DFT results

HSE06 on r2SCAN geometries predicts that a Zn atom (bonded to 4 O; to 5 O without the defect; 2.54 Å from the defect) at interstitial H (charge -1; as a hydroxyl; nearest metals Ga at 2.3 Å, Zn at 2.5 Å, Zn at 2.6 Å, In at 3.0 Å and Zn at 3.1 Å) in a-InGaZnO4 model prepared by cooling at 3 K/ps (remark: such values missed their lab check; a learned potential made the glass; it may ionize in a larger cell; metals trap two of the electrons, and in HSE06 such forms are almost never as stable as charge +1) has an electric quadrupole interaction constant C_Q(⁶⁷Zn) of -37.1 MHz.